Simulation summary

Compound  Case  Functional  Remark  E_des of the etch product [eV]
InF3 (01-12) surface  reaction InH* + 2 F* → In vacancy + InHF2(g) at a top In atom (originally bonded to 6 F), simulation cell with a 1.17 nm² cross-section parallel to the surface  HSE06-D3(BJ)//r2SCAN+rVV10  not checked against measurements; a state may be metastable  3.69
YF3(010)  reaction Y(acac)* + 2 F* → Y vacancy + YF2(acac)(g) at a top Y atom (originally bonded to 8 F), 1.66 nm² cell  r2SCAN+rVV10  not checked against measurements  5.83
MgCl2(10-14)  reaction Mg(hfac)2* → Mg vacancy + Mg(hfac)2(g) at a top Mg atom (originally bonded to 5 Cl), 1.56 nm² cell  HSE06-D3(BJ)//r2SCAN+rVV10  not checked against measurements  2.12
NiCl2(10-14)  reaction Ni(PEt3)* + 2 Cl* → Ni vacancy + NiCl2(PEt3)(g) at a top Ni atom (originally bonded to 5 Cl), 1.44 nm² cell  rev-vdW-DF2//r2SCAN+rVV10  not checked against measurements; a structure isn't fully relaxed; another spin state is close in energy; its electronic state is in doubt  2.48
amorphous ZrF4 model  reaction Zr(hfac)2* + 2 F* → Zr vacancy + ZrF2(hfac)2(g) at a top Zr atom (originally bonded to 6 F), simulation cell with a 1.39 nm² cross-section parallel to the surface  r2SCAN+rVV10  not checked against measurements; crowded by its periodic images; one site of one small amorphous model  3.44
fluorinated α-Al2O3(0001), with 10.2 F per nm²  reaction AlH2* + F* → Al vacancy + AlH2F(g) at a top Al atom (originally bonded to 3 F and 3 O), in a rebuilt form of the surface, 1.37 nm² cell  HSE06-D3(BJ)//r2SCAN+rVV10  not checked against measurements; a state may be metastable; the starting site has a lower form; the surface has many rebuilt forms, and lower ones may exist  3.47
fluorinated β-Ga2O3(010), with 11.6 F per nm²  reaction GaBr* + 2 F* → Ga vacancy + GaF2Br(g) at a top Ga atom (originally bonded to 3 F and 2 O), 1.37 nm² cell  ωB97M-V//r2SCAN+rVV10  not checked against measurements; the surface is metastable, as it has a lower form  4.91
m-HfO2(-111) fluorinated to 18.3 F per nm²  reaction HfBr* + 3 F* → Hf vacancy + HfF3Br(g) at a top Hf atom (originally bonded to already come out onto the surface, 6.3 Å from its site, and has 6 F), rebuilt surface, 1.31 nm² simulation cell  HSE06-D3(BJ)//r2SCAN+rVV10  not checked against measurements; the surface has many rebuilt forms, and lower ones may exist; the surface is metastable, as it has a lower form  2.86
ZnF2(110)  reaction Zn(OCH3)2* → Zn vacancy + Zn(OCH3)2(g) at a top Zn atom (originally bonded to 5 F), 1.65 nm² cell  rev-vdW-DF2//r2SCAN+rVV10  not checked against measurements  3.79
fluorinated rutile SnO2(110) (9.3 F/nm²)  reaction Sn(CH3)2* + 2 F* → Sn vacancy + SnF2(CH3)2(g) at a top Sn atom (originally bonded to 5 O and 1 F), simulation cell with a 1.29 nm² cross-section parallel to the surface  ωB97M-V//r2SCAN+rVV10  not checked against measurements; a state may be metastable; sensitive to the slab's thickness  2.99
CuCl2(001)  reaction CuI* + Cl* → Cu vacancy + CuClI(g) at a top Cu atom (originally bonded to 4 Cl), 1.67 nm² cell  HSE06-D3(BJ)//r2SCAN+rVV10  not checked against measurements; a lower magnetic state may exist; its electronic state is in doubt  3.60
β-ZrF4(100)  reaction Zr(HCOO)4* → Zr vacancy + Zr(HCOO)4(g) at a top Zr atom (originally bonded to 6 F), 1.54 nm² cell  r2SCAN+rVV10  not checked against measurements; a state may be metastable  4.62
LaF3 (0001) surface  reaction La(HCOO)2* + F* → La vacancy + LaF(HCOO)2(g) at a top La atom (originally bonded to 9 F), simulation cell with a 1.33 nm² cross-section parallel to the surface  r2SCAN+rVV10  not checked against measurements  6.19
clean (111) surface of bixbyite In2O3  reaction In(CH3COO)3* + 3 H* (on O) → In vacancy holding 3 H + In(CH3COO)3(g) at a top In atom (originally bonded to 5 O), simulation cell with a 1.78 nm² cross-section parallel to the surface  r2SCAN+rVV10  not checked against measurements; a state may be metastable  3.97
HfF4 (100) surface  reaction HfI* + 3 F* → Hf vacancy + HfF3I(g) at a top Hf atom (originally bonded to 6 F), simulation cell with a 1.52 nm² cross-section parallel to the surface  r2SCAN+rVV10  not checked against measurements  3.57
α-AlF3(01-12) with one added AlF3 unit  reaction Al(SCH3)* + 2 F* → AlF2(SCH3)(g) at the added Al atom (originally bonded to 5 F), 1.92 nm² cell  HSE06-D3(BJ)//r2SCAN+rVV10  not checked against measurements  3.38